Relaxed structures from a DFT study of W substituting for Al at the coincidence interface of Al3Sc(111) with Ti(0001)

They can include metastable forms and reference structures, such as a clean host or a free molecule. Learned potentials proposed many of the starting structures, and made any amorphous part.

A periodic cell (Al53Sc18Ti48W), relaxed in r2SCAN with the first 24 atoms held:
120
Lattice="8.6688 5.0049 0 -8.6688 5.0049 0 -2.8896 1.6683 23.6332" pbc="T T T"
Ti -2.883 1.686 19.965
Ti -1.45 4.169 19.965
Ti -8.686 6.691 19.965
Ti -5.773 6.691 19.965
Ti -2.906 6.691 19.965
Ti 0.006 6.691 19.965
Ti 2.873 6.691 19.965
Ti -4.34 9.174 19.965
Ti 1.44 9.174 19.965
Ti -4.34 4.182 20.167
Ti 1.44 4.182 20.167
Ti -1.45 9.187 20.167
Al -2.848 3.321 22.355
Al -0.052 3.321 22.355
Al -10.119 5.904 22.355
Al -4.34 5.904 22.355
Al 1.44 5.904 22.355
Al -5.738 8.326 22.355
Al -2.941 8.326 22.355
Al 0.041 8.326 22.355
Al 2.838 8.326 22.355
Sc -7.229 5.851 22.47
Sc -1.45 5.851 22.47
Sc 4.329 5.851 22.47
Al 1.438 2.49 1.122
Al -8.662 5.025 1.125
Al -5.803 5.025 1.122
Al -2.882 5.028 1.121
Al -0.026 5.028 1.119
Al 2.902 5.029 1.123
Al 5.757 5.028 1.122
Sc -4.341 7.52 1.145
Al -1.452 7.5 1.119
Al 4.327 7.502 1.124
Sc -1.453 2.519 1.153
Sc 1.434 7.517 1.154
Al -1.452 0.849 3.51
Al -5.786 3.35 3.51
Al 2.89 3.346 3.511
Al -2.888 3.356 3.521
Al -0.019 3.35 3.529
Sc -7.235 5.844 3.493
Al -4.345 5.856 3.513
Sc -1.458 5.856 3.486
Al 1.432 5.863 3.529
Sc 4.333 5.86 3.492
Al -0.007 8.343 3.521
Al -2.901 8.357 3.515
Al -2.875 1.704 5.863
Al -0.004 1.677 5.869
Sc -4.347 4.186 5.888
Sc 1.461 4.172 5.878
Al 4.334 4.185 5.879
Al -5.783 6.684 5.88
Al -2.9 6.689 5.865
Al 2.891 6.687 5.87
Sc -1.453 9.196 5.887
Al 1.429 9.165 5.862
Al -1.411 4.231 5.956
Al -0.026 6.631 5.953
Al -2.801 5.023 8.228
Al -1.409 7.441 8.23
Sc -4.331 7.517 8.226
Al -4.328 2.537 8.268
Sc -1.452 2.491 8.251
Al 1.418 2.608 8.286
Al -5.737 5.016 8.258
W 0.013 5.011 8.257
Al 2.794 4.996 8.287
Al 5.799 4.981 8.259
Sc 1.46 7.538 8.252
Al -0.016 10.004 8.267
Sc -7.205 5.83 10.547
Sc 4.36 5.843 10.547
Al 0.054 3.396 10.593
Al 2.874 3.356 10.645
Al -4.312 5.797 10.638
Sc -1.425 5.839 10.555
Al 1.428 5.777 10.591
Al -2.833 8.358 10.637
Al -5.717 3.35 10.671
Al -2.94 3.366 10.674
Al 7.253 5.795 10.674
Al -0.042 8.387 10.673
Ti -1.432 2.517 12.831
Ti 1.447 7.502 12.827
Ti -4.323 7.51 12.855
Ti -5.755 5.004 13.043
Ti -2.897 4.993 13.047
Ti 2.877 5.006 13.017
Ti -7.224 7.532 13.016
Ti -1.43 7.536 13.042
Ti -2.871 10.001 13.047
Ti -4.331 2.509 13.069
Ti -8.664 5.013 13.072
Ti 0.016 5.004 13.091
Ti -2.851 1.685 15.268
Ti -1.458 4.146 15.274
Ti -8.685 6.717 15.266
Ti -5.761 6.693 15.262
Ti -2.904 6.695 15.259
Ti 0.023 6.714 15.272
Ti 2.855 6.683 15.264
Ti 1.462 9.149 15.268
Ti -4.334 9.165 15.263
Ti -4.333 4.189 15.382
Ti 1.46 4.173 15.368
Ti -1.45 9.183 15.383
Ti -1.448 2.508 17.635
Ti -4.337 7.514 17.628
Ti 1.443 7.516 17.635
Ti -4.337 2.54 17.743
Ti -5.756 4.999 17.749
Ti -2.917 5 17.748
Ti 0.027 4.996 17.748
Ti 2.862 4.997 17.743
Ti -7.226 7.546 17.743
Ti -1.449 7.545 17.747
Ti -2.867 10.002 17.749
Ti -0.026 10.003 17.743

A periodic cell (Al53Sc18Ti48W), relaxed in r2SCAN with the first 24 atoms held:
120
Lattice="8.6688 5.0049 0 -8.6688 5.0049 0 -2.8896 1.6683 23.6332" pbc="T T T"
Ti -2.883 1.686 19.965
Ti -1.45 4.169 19.965
Ti -8.686 6.691 19.965
Ti -5.773 6.691 19.965
Ti -2.906 6.691 19.965
Ti 0.006 6.691 19.965
Ti 2.873 6.691 19.965
Ti -4.34 9.174 19.965
Ti 1.44 9.174 19.965
Ti -4.34 4.182 20.167
Ti 1.44 4.182 20.167
Ti -1.45 9.187 20.167
Al -2.848 3.321 22.355
Al -0.052 3.321 22.355
Al -10.119 5.904 22.355
Al -4.34 5.904 22.355
Al 1.44 5.904 22.355
Al -5.738 8.326 22.355
Al -2.941 8.326 22.355
Al 0.041 8.326 22.355
Al 2.838 8.326 22.355
Sc -7.229 5.851 22.47
Sc -1.45 5.851 22.47
Sc 4.329 5.851 22.47
Sc -1.449 2.509 1.149
Al 1.44 2.488 1.121
Al -8.657 5.021 1.122
Al -5.801 5.022 1.121
Al -2.878 5.022 1.123
Al -0.023 5.023 1.123
Al 2.902 5.022 1.124
Al 5.756 5.022 1.122
Sc -4.34 7.514 1.149
Al -1.449 7.493 1.122
Al 4.33 7.494 1.122
Sc 1.44 7.514 1.151
Al -1.45 0.843 3.512
Al -2.888 3.339 3.515
Al -0.006 3.339 3.518
Al 2.887 3.339 3.518
Sc -7.228 5.842 3.49
Al -4.337 5.848 3.512
Sc -1.448 5.843 3.496
Al 1.44 5.848 3.52
Sc 4.328 5.843 3.495
Al -2.898 8.344 3.515
Al -0.002 8.344 3.517
Al 2.883 8.344 3.517
Al -2.886 1.676 5.869
Al -0.008 1.672 5.868
Sc -4.33 4.176 5.888
Al -1.441 4.171 5.877
Sc 1.442 4.174 5.896
Al 4.324 4.172 5.877
Al -5.778 6.677 5.868
Al -2.899 6.681 5.868
Al -0.003 6.675 5.887
Al 2.885 6.675 5.886
Sc -1.456 9.181 5.889
Al 1.442 9.17 5.874
Sc -1.442 2.502 8.235
Al 1.442 2.507 8.239
Al -2.894 4.996 8.248
Al 5.781 4.996 8.248
Sc -4.341 7.507 8.235
Sc 1.442 7.51 8.245
Al -4.326 2.534 8.252
Al -5.759 4.991 8.268
Al 0.059 4.997 8.339
Al 2.826 4.998 8.338
Al -1.458 7.539 8.251
Al -0.024 9.997 8.267
Sc -1.462 5.835 10.548
Sc 4.348 5.835 10.548
Sc -7.225 5.874 10.538
Al -2.95 3.366 10.644
Al 0.079 3.435 10.638
Al 2.808 3.435 10.638
Al -4.346 5.78 10.649
Al 7.232 5.78 10.649
Al -2.833 8.37 10.645
Al 0.011 8.346 10.677
Al 2.875 8.345 10.676
W 1.443 5.871 10.826
Ti -1.461 2.518 12.829
Ti -4.324 7.522 12.829
Ti 1.442 7.585 12.947
Ti 0.006 5.033 13.025
Ti 2.879 5.033 13.024
Ti -8.666 5.052 13.048
Ti -5.788 5.053 13.05
Ti -1.413 7.517 13.019
Ti 4.297 7.517 13.019
Ti -7.226 7.609 12.994
Ti -2.916 4.998 13.05
Ti -2.867 10.002 13.053
Ti -8.692 6.727 15.248
Ti -2.911 6.716 15.249
Ti -2.875 1.711 15.251
Ti -7.227 4.214 15.31
Ti -1.452 4.16 15.271
Ti -5.762 6.727 15.25
Ti -0.009 6.7 15.309
Ti 2.892 6.7 15.307
Ti -4.333 9.165 15.271
Ti -4.351 4.187 15.356
Ti 1.442 4.211 15.393
Ti -1.433 9.192 15.357
Ti -1.448 2.516 17.634
Ti -4.34 7.521 17.635
Ti -4.336 2.55 17.741
Ti -5.753 5.009 17.749
Ti -2.915 5.007 17.738
Ti 0.02 5.002 17.748
Ti 2.861 5.003 17.747
Ti -7.23 7.547 17.735
Ti 1.44 7.519 17.651
Ti -1.454 7.556 17.742
Ti -2.872 10.012 17.74
Ti -0.035 10.014 17.747

A periodic cell (Al54Sc18Ti48), relaxed in r2SCAN with the first 24 atoms held:
120
Lattice="8.6688 5.0049 0 -8.6688 5.0049 0 -2.8896 1.6683 23.6332" pbc="T T T"
Ti -2.883 1.686 19.965
Ti -1.45 4.169 19.965
Ti -8.686 6.691 19.965
Ti -5.773 6.691 19.965
Ti -2.906 6.691 19.965
Ti 0.006 6.691 19.965
Ti 2.873 6.691 19.965
Ti -4.34 9.174 19.965
Ti 1.44 9.174 19.965
Ti -4.34 4.182 20.167
Ti 1.44 4.182 20.167
Ti -1.45 9.187 20.167
Al -2.848 3.321 22.355
Al -0.052 3.321 22.355
Al -10.119 5.904 22.355
Al -4.34 5.904 22.355
Al 1.44 5.904 22.355
Al -5.738 8.326 22.355
Al -2.941 8.326 22.355
Al 0.041 8.326 22.355
Al 2.838 8.326 22.355
Sc -7.229 5.851 22.47
Sc -1.45 5.851 22.47
Sc 4.329 5.851 22.47
Sc -1.45 2.512 1.148
Al 1.44 2.491 1.12
Al -8.657 5.025 1.121
Al -5.801 5.025 1.12
Al -2.878 5.025 1.121
Al -0.022 5.026 1.12
Al 2.901 5.025 1.121
Al 5.757 5.026 1.12
Sc -4.339 7.517 1.148
Al -1.449 7.496 1.12
Sc 1.44 7.517 1.148
Al 4.33 7.496 1.12
Al -1.449 0.848 3.513
Al -5.786 3.345 3.513
Al -2.891 3.345 3.513
Al -0.007 3.345 3.513
Al 2.889 3.345 3.513
Sc -7.228 5.849 3.488
Sc -1.449 5.849 3.488
Sc 4.33 5.849 3.488
Al -4.339 5.853 3.513
Al 1.441 5.853 3.513
Al -0.001 8.35 3.513
Al -2.896 8.35 3.513
Al -2.89 1.68 5.868
Al -0.006 1.68 5.868
Al -7.227 4.177 5.869
Sc -4.337 4.181 5.893
Al -1.448 4.178 5.868
Sc 1.442 4.181 5.893
Al 4.332 4.177 5.868
Al -5.78 6.685 5.868
Al -2.895 6.685 5.868
Al 0 6.685 5.868
Al 2.884 6.685 5.868
Sc -1.448 9.186 5.893
Sc -1.447 2.513 8.233
Sc -4.337 7.518 8.233
Sc 1.442 7.518 8.233
Al -4.337 2.535 8.261
Al 1.442 2.535 8.261
Al -5.765 5.005 8.261
Al -2.908 5.006 8.26
Al 0.015 5.005 8.26
Al 2.871 5.006 8.259
Al 5.794 5.005 8.261
Al -1.447 7.54 8.261
Al -0.019 10.011 8.26
Sc -7.226 5.849 10.543
Sc -1.446 5.849 10.543
Sc 4.333 5.849 10.543
Al -5.735 3.373 10.66
Al -2.939 3.373 10.66
Al 0.045 3.373 10.659
Al 2.84 3.373 10.66
Al -4.337 5.796 10.659
Al 1.443 5.796 10.659
Al 7.222 5.796 10.659
Al -2.845 8.378 10.66
Al -0.049 8.378 10.66
Ti -1.448 2.512 12.848
Ti -4.338 7.516 12.848
Ti 1.442 7.516 12.849
Ti -4.336 2.527 13.05
Ti -7.226 7.532 13.05
Ti -1.447 7.532 13.05
Ti -5.769 5.007 13.051
Ti -2.904 5.008 13.051
Ti 0.01 5.007 13.05
Ti 2.875 5.007 13.05
Ti -2.88 10.012 13.052
Ti -0.014 10.013 13.051
Ti -2.868 1.694 15.27
Ti -1.446 4.152 15.269
Ti -8.697 6.699 15.269
Ti -5.758 6.699 15.27
Ti -2.918 6.7 15.269
Ti 0.021 6.699 15.27
Ti 2.862 6.7 15.269
Ti -4.337 9.157 15.269
Ti 1.443 9.156 15.269
Ti -4.337 4.183 15.381
Ti 1.442 4.183 15.381
Ti -1.447 9.188 15.382
Ti -1.45 2.511 17.635
Ti -4.34 7.516 17.635
Ti 1.44 7.516 17.635
Ti -4.34 2.542 17.746
Ti -5.759 4.999 17.747
Ti -2.918 5 17.745
Ti 0.02 4.999 17.747
Ti 2.861 5 17.745
Ti -7.229 7.547 17.746
Ti -1.45 7.546 17.746
Ti -2.869 10.004 17.747
Ti -0.029 10.005 17.745

A slab (Al53Sc18Ti48W, net moment 13.1 μB), relaxed in r2SCAN with the first 24 atoms held:
120
Lattice="8.6688 5.0049 0 -8.6688 5.0049 0 0 0 34.34" pbc="T T F"
Ti -2.883 1.686 13.433
Ti -0.016 1.686 13.433
Ti 2.897 1.686 13.433
Ti -1.449 4.169 13.433
Ti 4.33 4.169 13.433
Ti -2.906 6.691 13.433
Ti 0.007 6.691 13.433
Ti 2.873 6.691 13.433
Ti 1.44 9.174 13.433
Ti -4.339 4.182 13.634
Ti 1.44 4.182 13.634
Ti 7.22 4.182 13.634
Al -1.449 0.899 15.823
Al -2.848 3.321 15.823
Al -0.051 3.321 15.823
Al 2.932 3.321 15.823
Al 5.728 3.321 15.823
Al -4.339 5.904 15.823
Al 1.44 5.904 15.823
Al 0.042 8.326 15.823
Al 2.839 8.326 15.823
Sc 1.44 0.845 15.938
Sc -1.449 5.85 15.938
Sc 4.33 5.85 15.938
Ti -0.008 0.008 6.527
Ti -4.338 2.519 6.527
Ti -1.449 2.513 6.501
Ti 1.441 2.518 6.527
Ti 4.331 2.513 6.501
Ti -5.779 5.013 6.528
Ti -2.897 5.013 6.528
Ti 0 5.013 6.528
Ti 2.882 5.013 6.528
Ti 5.779 5.014 6.529
Ti -1.448 7.524 6.527
Ti 1.441 7.518 6.5
Ti -2.892 1.681 8.727
Ti -0.005 1.68 8.727
Ti 2.888 1.681 8.728
Ti -7.228 4.179 8.728
Ti -1.448 4.179 8.729
Ti 4.331 4.179 8.729
Ti -2.895 6.685 8.727
Ti -0.002 6.686 8.727
Ti 2.885 6.686 8.727
Ti -4.339 4.182 8.773
Ti 1.44 4.183 8.773
Ti 7.22 4.183 8.773
Ti -1.448 2.512 11.132
Ti 4.331 2.512 11.132
Ti 1.441 7.517 11.131
Ti -4.338 2.549 11.217
Ti 1.441 2.549 11.217
Ti -5.752 4.996 11.218
Ti -2.924 4.996 11.217
Ti 0.027 4.997 11.217
Ti 2.855 4.997 11.217
Ti 5.806 4.997 11.217
Ti 8.635 4.996 11.217
Ti -1.448 7.554 11.217
Al -2.88 1.69 18.222
Al -0.021 1.689 18.222
Al 2.9 1.692 18.219
Al -1.452 4.16 18.222
Sc 1.439 4.184 18.247
Al 4.328 4.161 18.218
Al -2.912 6.696 18.223
Al 0.012 6.698 18.223
Al 2.87 6.696 18.222
Al 1.439 9.169 18.221
Sc -4.34 4.187 18.253
Sc 7.216 4.181 18.253
Al -0.006 0.013 20.609
Al -4.34 2.518 20.608
Sc -1.455 2.509 20.589
Al 1.436 2.522 20.614
Sc 4.321 2.52 20.586
Al -5.776 5.025 20.619
Al -2.907 5.021 20.63
Al -0.005 5.019 20.612
Al 2.879 5.02 20.614
Al 5.773 5.008 20.618
Al -1.457 7.531 20.63
Sc 1.444 7.529 20.587
Sc 1.438 0.853 22.969
Al -2.889 3.343 22.969
Al -0.004 3.348 22.979
Al -5.766 3.369 22.963
Al 2.883 3.352 22.969
Sc -1.441 5.849 22.978
Al 7.212 5.831 22.963
Al 1.446 5.855 22.98
Sc 4.327 5.856 22.968
Al 0.007 8.355 22.97
Al -4.306 5.9 23.057
Al -2.918 8.303 23.057
Al 4.369 4.118 25.346
Sc -4.338 4.162 25.328
Sc 1.453 4.179 25.311
Sc 7.244 4.197 25.329
Al -5.704 6.692 25.345
Al 0.05 1.67 25.355
Al -7.217 4.212 25.362
Al -1.468 4.271 25.373
Al 2.924 6.647 25.354
W -2.892 6.688 25.379
Al -0.088 6.662 25.374
Al 5.758 6.664 25.364
Sc -1.413 2.487 27.64
Sc 1.482 7.506 27.641
Al -2.806 5.02 27.681
Al -1.404 7.444 27.679
Sc -4.314 7.508 27.703
Al -4.293 2.496 27.825
Al 1.453 2.45 27.766
Al -8.633 4.988 27.828
Al 0.01 5.01 27.779
Al 2.952 5.041 27.762
Al -5.824 5.017 27.865
Al 5.756 5.056 27.862

A slab (Al53Sc18Ti48W, net moment 13.1 μB), relaxed in r2SCAN with the first 24 atoms held:
120
Lattice="8.6688 5.0049 0 -8.6688 5.0049 0 0 0 34.34" pbc="T T F"
Ti -2.883 1.686 13.433
Ti -0.016 1.686 13.433
Ti 2.897 1.686 13.433
Ti -1.449 4.169 13.433
Ti 4.33 4.169 13.433
Ti -2.906 6.691 13.433
Ti 0.007 6.691 13.433
Ti 2.873 6.691 13.433
Ti 1.44 9.174 13.433
Ti -4.339 4.182 13.634
Ti 1.44 4.182 13.634
Ti 7.22 4.182 13.634
Al -1.449 0.899 15.823
Al -2.848 3.321 15.823
Al -0.051 3.321 15.823
Al 2.932 3.321 15.823
Al 5.728 3.321 15.823
Al -4.339 5.904 15.823
Al 1.44 5.904 15.823
Al 0.042 8.326 15.823
Al 2.839 8.326 15.823
Sc 1.44 0.845 15.938
Sc -1.449 5.85 15.938
Sc 4.33 5.85 15.938
Ti -0.008 0.008 6.526
Ti -4.338 2.519 6.525
Ti -1.448 2.513 6.498
Ti 1.441 2.519 6.525
Ti 4.331 2.513 6.497
Ti -5.779 5.013 6.526
Ti -2.897 5.013 6.525
Ti 0 5.014 6.525
Ti 2.882 5.013 6.525
Ti 5.78 5.013 6.525
Ti -1.449 7.524 6.524
Ti 1.441 7.518 6.498
Ti -2.891 1.681 8.726
Ti -0.005 1.681 8.726
Ti 2.888 1.682 8.726
Ti -7.228 4.179 8.727
Ti -1.449 4.179 8.726
Ti 4.331 4.179 8.725
Ti -2.895 6.686 8.725
Ti -0.002 6.686 8.726
Ti 2.884 6.686 8.726
Ti -4.338 4.183 8.772
Ti 1.441 4.183 8.771
Ti 7.22 4.183 8.771
Ti -1.449 2.512 11.13
Ti 4.331 2.512 11.129
Ti 1.441 7.517 11.13
Ti -4.338 2.548 11.214
Ti 1.441 2.548 11.215
Ti -5.752 4.996 11.216
Ti -2.924 4.996 11.215
Ti 0.027 4.997 11.216
Ti 2.855 4.996 11.216
Ti 5.807 4.996 11.217
Ti 8.634 4.996 11.216
Ti -1.449 7.553 11.215
Al -2.877 1.691 18.221
Al -0.021 1.69 18.222
Al 2.901 1.689 18.223
Sc -4.341 4.181 18.248
Al -1.45 4.161 18.219
Sc 1.441 4.181 18.248
Al 4.33 4.159 18.219
Al -2.911 6.694 18.223
Al 0.012 6.695 18.222
Al 2.869 6.694 18.224
Al 1.438 9.163 18.219
Sc 7.219 4.183 18.255
Al -0.006 0.012 20.618
Al -4.339 2.522 20.616
Sc -1.45 2.516 20.585
Al 1.437 2.522 20.617
Sc 4.329 2.514 20.594
Al -5.784 5.017 20.617
Al -2.898 5.017 20.609
Al -0.006 5.017 20.609
Al 2.88 5.018 20.617
Al 5.773 5.018 20.617
Al -1.451 7.525 20.615
Sc 1.437 7.519 20.593
Al -1.453 0.845 22.969
Sc 1.445 0.854 22.977
Al -2.899 3.348 22.978
Al -0.005 3.349 22.977
Al 5.765 3.345 22.982
Al -5.782 3.358 22.979
Al 2.878 3.358 22.979
Sc -1.453 5.846 22.964
Al -4.339 5.858 22.982
Al 1.434 5.858 22.98
Sc 4.318 5.859 22.976
Al -0.001 8.349 22.983
Sc -4.333 4.196 25.337
Al -1.454 4.218 25.348
Sc 1.423 4.196 25.335
Sc 7.214 4.199 25.319
Al 0.029 1.686 25.376
Al 2.882 1.687 25.373
Al -7.219 4.239 25.366
Al 4.31 4.239 25.365
Al -2.83 6.705 25.418
Al -0.081 6.704 25.419
Al 2.878 6.695 25.371
Al 5.73 6.69 25.377
W -1.454 7.612 27.628
Sc -1.453 2.559 27.651
Sc 4.342 2.553 27.696
Sc 1.418 7.557 27.699
Al 1.413 2.479 27.816
Al 5.795 5.007 27.811
Al 8.632 5.006 27.809
Al -5.8 5.067 27.8
Al 2.894 5.068 27.796
Al -2.798 5.167 27.761
Al -0.109 5.167 27.758
Al 4.349 7.486 27.821

A slab (Al53Sc18Ti48W, net moment 7.7 μB), relaxed in r2SCAN with the first 24 atoms held:
120
Lattice="8.6688 5.0049 0 -8.6688 5.0049 0 0 0 34.34" pbc="T T F"
Ti -2.883 1.686 13.433
Ti -0.016 1.686 13.433
Ti 2.897 1.686 13.433
Ti -1.449 4.169 13.433
Ti 4.33 4.169 13.433
Ti -2.906 6.691 13.433
Ti 0.007 6.691 13.433
Ti 2.873 6.691 13.433
Ti 1.44 9.174 13.433
Ti -4.339 4.182 13.634
Ti 1.44 4.182 13.634
Ti 7.22 4.182 13.634
Al -1.449 0.899 15.823
Al -2.848 3.321 15.823
Al -0.051 3.321 15.823
Al 2.932 3.321 15.823
Al 5.728 3.321 15.823
Al -4.339 5.904 15.823
Al 1.44 5.904 15.823
Al 0.042 8.326 15.823
Al 2.839 8.326 15.823
Sc 1.44 0.845 15.938
Sc -1.449 5.85 15.938
Sc 4.33 5.85 15.938
W 2.505 3.959 4.868
Ti 4.238 2.594 6.443
Ti 0.188 4.929 6.395
Ti 5.672 4.979 6.434
Ti 1.463 7.527 6.404
Ti -4.345 2.548 6.452
Ti -1.468 2.482 6.461
Ti -2.868 5.043 6.478
Ti 8.637 5.022 6.454
Ti -5.773 5.065 6.507
Ti -1.448 7.494 6.51
Ti 1.455 2.547 6.653
Ti 2.901 5.069 6.894
Ti -1.419 4.194 8.645
Ti 0.051 6.638 8.647
Ti -0.039 1.638 8.746
Ti -7.255 4.198 8.665
Ti -4.296 4.184 8.735
Ti 7.227 4.192 8.715
Ti 5.722 6.648 8.667
Ti -2.908 6.676 8.697
Ti 2.915 1.687 8.782
Ti 2.891 6.821 8.81
Ti 4.413 4.132 8.859
Ti 1.362 4.153 8.95
Ti -1.447 2.528 11.104
Ti -4.334 7.496 11.145
Ti 1.422 7.522 11.118
Ti -4.326 2.55 11.213
Ti 1.444 2.529 11.243
Ti -5.752 4.976 11.203
Ti -2.924 4.995 11.212
Ti -0.002 5.01 11.216
Ti 2.86 5.009 11.221
Ti 5.832 5.011 11.209
Ti 8.637 4.998 11.211
Ti -1.453 7.563 11.202
Al -2.878 1.692 18.221
Al -0.021 1.691 18.222
Al 2.902 1.692 18.22
Sc -4.34 4.184 18.247
Al -1.45 4.161 18.222
Sc 1.44 4.185 18.249
Al 4.329 4.162 18.221
Al -2.911 6.696 18.222
Al 0.012 6.697 18.221
Al 2.868 6.696 18.221
Al 1.439 9.167 18.22
Sc 7.219 4.183 18.253
Al -0.011 0.01 20.621
Al -4.342 2.518 20.609
Sc -1.451 2.513 20.592
Al 1.439 2.518 20.61
Sc 4.329 2.518 20.589
Al -5.785 5.018 20.612
Al -2.901 5.019 20.617
Al -0.003 5.019 20.617
Al 2.881 5.018 20.612
Al 5.776 5.016 20.622
Al -1.452 7.526 20.622
Sc 1.437 7.523 20.588
Al -1.453 0.845 22.994
Sc 1.44 0.852 22.977
Al -2.905 3.349 22.965
Al -5.791 3.352 22.97
Al 0 3.35 22.963
Al 2.887 3.352 22.97
Al 5.78 3.357 22.986
Sc -1.453 5.849 22.982
Al -4.342 5.867 22.983
Al 1.435 5.868 22.983
Sc 4.321 5.856 22.977
Al -0.017 8.36 22.987
Sc -4.356 4.188 25.296
Al -1.454 4.194 25.344
Sc 1.446 4.188 25.294
Al 0.02 1.689 25.357
Al 2.85 1.671 25.397
Al -7.245 4.201 25.37
Al 4.335 4.2 25.369
Sc 7.214 4.178 25.4
Al -2.88 6.667 25.38
Al -0.029 6.665 25.378
Al 2.906 6.678 25.394
Al 5.737 6.691 25.36
Sc -1.457 2.553 27.647
Al 0.117 0.176 27.729
Sc 4.373 2.552 27.685
Al 5.641 5.177 27.73
Sc 1.384 7.559 27.687
Al -4.373 2.55 27.84
Al 1.463 2.552 27.843
Al -2.906 4.992 27.778
Al -0.005 4.992 27.774
Al -5.778 5.066 27.849
Al 2.867 5.064 27.85

A slab (Al53Sc18Ti48W, net moment 7.6 μB), relaxed in r2SCAN with the first 24 atoms held:
120
Lattice="8.6688 5.0049 0 -8.6688 5.0049 0 0 0 34.34" pbc="T T F"
Ti -2.883 1.686 13.433
Ti -0.016 1.686 13.433
Ti 2.897 1.686 13.433
Ti -1.449 4.169 13.433
Ti 4.33 4.169 13.433
Ti -2.906 6.691 13.433
Ti 0.007 6.691 13.433
Ti 2.873 6.691 13.433
Ti 1.44 9.174 13.433
Ti -4.339 4.182 13.634
Ti 1.44 4.182 13.634
Ti 7.22 4.182 13.634
Al -1.449 0.899 15.823
Al -2.848 3.321 15.823
Al -0.051 3.321 15.823
Al 2.932 3.321 15.823
Al 5.728 3.321 15.823
Al -4.339 5.904 15.823
Al 1.44 5.904 15.823
Al 0.042 8.326 15.823
Al 2.839 8.326 15.823
Sc 1.44 0.845 15.938
Sc -1.449 5.85 15.938
Sc 4.33 5.85 15.938
W 1.655 5.197 4.863
Ti -1.486 2.511 6.447
Ti 4.356 2.52 6.412
Ti 1.454 2.72 6.396
Ti 1.458 7.395 6.436
Ti 4.258 7.462 6.447
Ti 0.028 0.016 6.484
Ti -5.807 5.026 6.503
Ti -2.906 4.991 6.451
Ti 5.802 4.993 6.452
Ti -1.395 7.497 6.493
Ti 0.012 5.008 6.7
Ti 2.929 5.002 6.852
Ti 0.017 1.708 8.642
Ti 2.872 1.74 8.645
Ti -4.333 4.191 8.719
Ti 7.237 4.212 8.735
Ti -2.879 6.652 8.664
Ti 5.726 6.655 8.666
Ti 1.433 9.177 8.695
Ti 4.441 4.124 8.797
Ti -1.517 4.157 8.757
Ti 0.014 6.72 8.793
Ti 2.882 6.767 8.841
Ti 1.399 4.128 8.952
Ti -1.435 2.503 11.105
Ti 4.323 2.496 11.114
Ti 1.431 7.531 11.142
Ti 1.439 2.517 11.216
Ti -4.315 2.563 11.207
Ti -5.747 4.99 11.204
Ti -2.924 5 11.21
Ti 0.011 5.008 11.241
Ti 2.869 4.999 11.227
Ti 5.811 5.005 11.212
Ti 8.632 4.996 11.211
Ti -1.467 7.565 11.205
Al -2.877 1.692 18.221
Al -0.021 1.691 18.222
Al 2.902 1.692 18.22
Sc -4.34 4.184 18.247
Al -1.45 4.162 18.222
Sc 1.44 4.184 18.249
Al 4.329 4.162 18.221
Al -2.911 6.696 18.222
Al 0.012 6.697 18.221
Al 2.868 6.696 18.221
Al 1.439 9.167 18.22
Sc 7.219 4.183 18.253
Al -0.011 0.01 20.621
Al -4.342 2.518 20.609
Sc -1.451 2.513 20.592
Al 1.439 2.518 20.61
Sc 4.329 2.518 20.589
Al -5.785 5.018 20.611
Al -2.901 5.019 20.617
Al -0.003 5.019 20.616
Al 2.881 5.018 20.612
Al 5.776 5.016 20.622
Al -1.452 7.526 20.622
Sc 1.437 7.524 20.588
Al -1.453 0.845 22.994
Sc 1.44 0.852 22.977
Al -2.905 3.349 22.965
Al -5.791 3.353 22.969
Al 0 3.35 22.963
Al 2.887 3.353 22.97
Al 5.781 3.357 22.986
Sc -1.453 5.849 22.981
Al -4.342 5.867 22.983
Al 1.435 5.868 22.983
Sc 4.321 5.857 22.977
Al -0.017 8.36 22.987
Sc -4.356 4.188 25.296
Al -1.454 4.194 25.344
Sc 1.447 4.188 25.294
Al 0.02 1.689 25.357
Al 2.85 1.671 25.397
Al -7.245 4.201 25.37
Al 4.335 4.2 25.369
Sc 7.214 4.178 25.4
Al -2.88 6.667 25.379
Al -0.029 6.665 25.378
Al 2.906 6.678 25.394
Al 5.737 6.691 25.36
Sc -1.457 2.553 27.647
Al 0.117 0.176 27.729
Sc 4.373 2.553 27.685
Al 5.641 5.177 27.73
Sc 1.384 7.559 27.687
Al -4.373 2.551 27.84
Al 1.463 2.552 27.843
Al -2.906 4.992 27.778
Al -0.005 4.993 27.774
Al -5.778 5.066 27.849
Al 2.867 5.064 27.85
